DFT results

Al3 Pd2 Pt1 Zr3 (space group P6̄2m)
functional: PBEsol
density of states within about 0.2 eV of the Fermi level: 0.670 states/eV per atom
shear modulus (Hill average): 40.48 GPa
Young's modulus (Hill average): 111.5 GPa
elastic constant C11: 212.3 GPa
elastic constant C12: 89.46 GPa
elastic constant C13: 150.3 GPa

P4 Sr1 (space group P1̄), Ca_Sr defect, on 1 of 6 sublattice sites
functional: r²SCAN
computed widest gap near the Fermi level: 0.466 eV
computed gap between filled and empty levels: 0.466 eV

Cr1 Mo1 Ru6 (space group P6̄m2)
functional: LAK
density of states within about 0.4 eV of the Fermi level: 1.052 states/eV per atom

Ag8 Pd1 (space group I4/mmm), neutral V_Ag defect (next to 11 Ag and 1 Pd), 27 atoms/cell
functional: PBEsol
density of states within about 0.4 eV of the Fermi level: 0.269 states/eV per atom

Cd1 F6 K2 Na1(100) surface (space group I4/m), d_slab = 6.0 Å
functional: PBEsol
remark: doubtful: the average over energy may be far from the value at the Fermi level itself, and can even change the other way
density of states within about 0.2 eV of the Fermi level: 1.233 states/eV per atom

Hg1 S2 Te3 Zn4(010) surface (space group Cm), d_slab = 8.3 Å
functional: LDA
electron affinity: 3.7 eV

Al1 In1 Mg1 (space group P4/nmm), neutral Al_In defect, 54 atoms/cell
functional: r²SCAN
mean outward shift of the defect site's first shell of neighbours: -0.060 Å
largest shift of a host atom: 0.162 Å

palladium ditelluride (PdTe₂) (space group P3̄m1), Ga_Pd defect, on 1 of 9 sublattice sites
functional: PBEsol
density of states within about 0.4 eV of the Fermi level: 0.456 states/eV per atom

Al1 Nb1 Rh2, (110) surface slab, ~8 Å thick, outermost Al replaced by Ga
functional: HSE06
density of states within about 0.2 eV of the Fermi level: 0.675 states/eV per atom

Al2 Co2 Cu1(110) surface (space group I4/mmm), d_slab = 6.0 Å
functional: PBEsol
density of states within about 0.2 eV of the Fermi level: 0.869 states/eV per atom
spin polarisation near the Fermi level: -45.32 %
largest spin moment on one atom: 1.245 μB

Al1 Ca1 Pt2 Si1 (space group P4/nmm)
functional: PBEsol
energy of formation: -1.0 eV per atom

CoPdHf3Si4 (space group Cm)
functional: PET-OMat-S (machine-learned potential)
volume: 16 Å³ per atom

Al3 B1 N2 P2(112̄0) surface (space group P3m1), d_slab = 4.9 Å
functional: r²SCAN
ionization potential: 5.5 eV

Rh3 W1(101̄1) surface (space group P6₃/mmc), d_slab = 12.7 Å
functional: r²SCAN
density of states within about 0.2 eV of the Fermi level: 0.908 states/eV per atom

Be2 Se1 Te1(110) surface (space group I4̄2d), d_slab = 5.7 Å
functional: WC
electron affinity: 2.3 eV

CsNa2Bi (space group Fm-3m), (110) surface, 8.6 Å film
functional: LDA
work function: 2.6 eV

Co1 Cu2 Ni3(112̄0) surface (space group P3m1), d_slab = 6.2 Å
functional: r²SCAN
net moment: 0.7 μB per atom

CaCu2GeSe4 (space group I-42m), (100) surface, 6.1 Å film
functional: HSE06
electron affinity: 3.6 eV

Mo1 Ni1 Si1(100) surface (space group Pnma), d_slab = 8.9 Å
functional: r²SCAN
work function: 4.8 eV

Pd2Au5Zn (space group Pbam)
functional: WC
density of states within about 0.4 eV of the Fermi level: 0.282 states/eV per atom

Ca2 Cu1 Pt3 (space group R3̄m), Li_Cu defect, on 1 of 4 sublattice sites
functional: r²SCAN
density of states within about 0.4 eV of the Fermi level: 0.451 states/eV per atom

Al1 Ga4 P3 Sb2 (space group Cm)
functional: HSE06
computed smallest direct gap: 1.306 eV

Ca2PdZn7 (space group P-4m2), neutral Zn vacancy (site 5 of 5), 30-atom cell, from the pure elements
functional: PBEsol
remark: doubtful
defect formation energy: 0.8 eV

CaMgIn (space group I4/mmm), Ag substituting for Mg, 1 in 10
functional: PBEsol
substitution energy: -0.2 eV